* gas-phase dissociative electron attachment e⁻ + As(vinyl) → As⁻ + C2H3: r²SCAN-D4//ωB97X-D3(BJ) (remark: not checked against measurements) thermochemical threshold energy at 0 K 2.01 eV
* wurtzite GaN alloyed with B at 16.7% of the cation sites, film orientation (0001), -1% biaxial strain, single quasi-random Ga40B8N48 supercell, mono-domain: r²SCAN+rVV10 (remark: not checked against measurements) elastic constant C11 429 GPa, elastic constant C12 161 GPa, elastic constant C13 107 GPa, elastic constant C33 423 GPa, elastic constant C44 108 GPa
* the gas-phase dissociative electron attachment e⁻ + CrO2Br2 → CrOBr2⁻ + O: B2GP-PLYP-D3(BJ)//ωB97X-D3(BJ) (remark: not checked against measurements; the double hybrid and the other functionals disagree) thermochemical threshold energy at 0 K 3.18 eV
* Cl2 adsorbed on the fluorinated α-Al2O3(0001) surface with a bridging F density of 15.3 nm⁻², not dissociated, surface concentration 0.73E14 cm-2: rev-vdW-DF2//r²SCAN+rVV10 (remark: not checked against measurements) adsorption energy (negative if bound) -0.16 eV
* silicon, Se–vacancy pair, charge -1, spin 1/2, about Cs symmetry, nucleus: Si with 3 Si at 2.36 to 2.43 Å, with the most spin, mean of 2 alike: PBEsol on HSE06 geometries (remark: not a gapped ground state in this method; sensitive to the k-mesh; the isotropic part lacks core polarization) isotropic ²⁹Si hyperfine coupling a -267 MHz, axial ²⁹Si hyperfine coupling b (A∥ = a + 2b) -10.3 MHz
* non-crystalline In-Ga oxide of metal composition In:Ga = 3:1, O atom (bonded to 2 In and 2 Ga; to 1 In and 2 Ga without the defect; 2.88 Å from the defect) at interstitial H (charge -1; as a hydroxyl; nearest metals In at 2.6 Å, Ga at 2.6 Å, In at 2.8 Å, In at 2.8 Å and In at 3.1 Å): r²SCAN (remark: not checked against measurements; a learned potential made the glass; it may ionize in a larger cell; metals trap two of the electrons, and in HSE06 such forms are almost never as stable as charge +1; includes a lasting rearrangement of the glass; without the cell's charged background, about 0.2 eV higher per unit of positive charge; with the core hole its sign may differ) initial-state O 1s binding-energy shift (relative to its element's mean in the defect-free film) -0.26 eV, initial-state O 1s binding-energy shift (relative to the same atom without the defect) 0.39 eV
* vacant O site near the junction of HfO2 with the (001) surface of Si, in amorphous HfO2, 3.8 Å from interface 1 (HfO2 on the top Si(001) surface), site bonded to 4 Hf: HSE (remark: one site in one model; shallow levels aren't counted; a lower structure may be missing) stable charge across the gap of Si 2 e
* gaseous HfCl3(NSi2H6), name: trichloro(disilylamido)hafnium: ωB97M-V//ωB97X-D3(BJ) N 2p share of the orbital emptied by vertical ionization 60 %, H 1s share of the orbital emptied by vertical ionization 25 %, Cl 3p share of the orbital emptied by vertical ionization 7 %, root-mean-square radius of the orbital emptied by vertical ionization 2.0 Å
* osmium (P63/mmc), unsupported 0.65-nm-thick nanosheet with (0001) faces, made, 3-monolayer film, J ∥ [11-20], 300 K: r²SCAN (remark: not checked against measurements) ballistic conductance per width (Fermi level shifted by -0.2 eV) 10.2 G₀/nm, ballistic conductance per width (Fermi level shifted by -0.1 eV) 11.8 G₀/nm, ballistic conductance per width (Fermi level shifted by +0.1 eV) 12.6 G₀/nm, ballistic conductance per width (Fermi level shifted by +0.2 eV) 12.7 G₀/nm
* amorphous SiO2 surface with an OH density of 4.1 nm⁻², reaction O-H* + MoCl5 → O-MoCl4* + HCl at a full inhibitor layer of butyl(dimethylamino)dimethylsilane (bound by SiMe2(nBu)(NMe2) + H* → SiC6H15* + C2H7N; 2.1 per nm²), 1.45 nm² slab cell, gas phase at 10 Pa: transition-state theory on r²SCAN+rVV10 (remark: not checked against measurements; from a constrained structure, not a true saddle; one patch of a glass that a learned potential made; the slab has a lower form; with estimated vibrations) Arrhenius activation energy of the reaction from the adsorbed state (400 °C) 1.09 eV, log10 of the prefactor of the reaction from the adsorbed state in s⁻¹ (400 °C) 12.2, log10 of the rate constant of the reaction from the adsorbed state in s⁻¹ (400 °C) 4.1, log10 of the reverse rate constant in s⁻¹ (400 °C) 11.2, log10 of the reaction probability per collision (400 °C) -8.6
* HF + GeH2(OH)(SiH3) reaction yielding H2 + GeHF(OH)(SiH3) in water, purely implicit solvation in pure water, undissociated molecules at 1 M: LC-ωPBE-D3(BJ)/SMD//B3LYP-D4 (remark: checked against only a few measurements; the continuum hydrates HF too weakly) Gibbs energy of reaction at 25 °C -46.9 kJ/mol
* amorphous InGaZnO4 cooled from the melt at 270 K/ps, Zn atom (with a share of the trapped electrons; neighbours O at 1.92, 1.93 and 2.03 Å; nearest metal In at 2.65 Å; 4.23 Å from the defect) at interstitial H (charge -1; as a hydroxyl; nearest metals Ga at 2.5 Å, Zn at 2.6 Å, Zn at 2.7 Å, In at 2.7 Å and Zn at 2.8 Å): LAK on r²SCAN geometries (remark: such values missed their lab check; a learned potential made the glass; it may ionize in a larger cell; metals trap two of the electrons, and in HSE06 such forms are almost never as stable as charge +1; includes a lasting rearrangement of the glass) quadrupole coupling C_Q of ⁶⁷Zn -25.0 MHz, field-gradient asymmetry η 0.46